Calculated properties

When the F–C complex (F_i–C_Si) in diamond cubic silicon (space group #227) (charge +1, C1 but nearly Cs symmetry, local vibrational mode: the highest of 4, mainly a stretch of Si-C) is calculated with PBEsol at r2SCAN's lattice, the harmonic wavenumber for a supercell of 64 lattice sites with single-k-point sampling is 641 1/cm.
We ran r2SCAN+rVV10 on the band of the antisymmetric Si-O stretch of O bonded to two Si (one mode per cell) at the reacting site after the step O-H* + SiMe3Cl → O-SiMe2Cl* + CH4 on Q³ α-cristobalite SiO2(101) surface (4.9 SiOH nm⁻²) (1.6 nm² per periodic cell) (remark: such values missed their lab check in r2SCAN+rVV10; the product may have lower forms) and found that its harmonic normal-mode frequency is 1119 1/cm and its harmonic freq. (deuterated, H → D) is 1121 1/cm.